compound; space group; system; functional; result
hafnium zirconium tantalum nitride HfZrTa2N2; Imma, No. 74; -; DFT (PBEsol); K_0 235 GPa
C2BiO3; C2/m; -2.4% biaxial strain in the (100) plane, other dimensions held; evGW@r2SCAN; calculated direct gap E_g,dir 4.804 eV
B3N2P; Imm2, No. 44; -1% (100) biaxial strain; r2SCAN meta-GGA; "lowest ω_opt(Γ) (< 0 if imaginary) 383.0 cm^-1; direction-averaged lattice contribution to the thermal conductivity at room temperature 176.7 W m-1 K-1; isotopically pure lattice thermal conductivity κ_pure at room temperature, averaged over x, y and z 199.3 W m-1 K-1"
intermetallic TiNiAl2; P4/mmm, No. 123; -; TM; "electronic DOS in a window of about ±0.2 eV centered on the Fermi energy 0.488 states/eV per atom; average v_F 3.861 10⁵ m/s"
Ir4P4Te3S; R3, No. 146; +1.5% (0001) biaxial strain; HISS; "calculated direct gap E_g,dir 2.702 eV; strain-induced change in total energy 8.064 meV/atom; mean in-plane normal stress in the tension-positive convention 4.811 GPa"
zinc-blende BeSe; F-43m; +2.4% biaxial strain in the (111) plane, other dimensions held; r2SCAN meta-GGA; lowest ω_opt(Γ) (< 0 if imaginary) 453.2 cm^-1
intermetallic MnCo2Pd; P4mm, No. 99; -; AM05; "electronic DOS in a window of about ±0.2 eV centered on the Fermi energy 0.786 states/eV per atom; average v_F 2.954 10⁵ m/s; spin polarization ratio near the Fermi energy -38.83 %; maximum atom-resolved spin moment 3.376 μB"
barium calcium telluride Ba2CaTe3; P-3m1, No. 164; -; N12; "hole effective mass (harmonic mean over directions) 0.394 mₑ; isotropic shear modulus μ (Hill approximation) 18.06 GPa; isotropic Young's modulus in the Voigt–Reuss–Hill (VRH) scheme 45.57 GPa; elastic tensor component C11 53.30 GPa; elastic tensor component C12 18.15 GPa"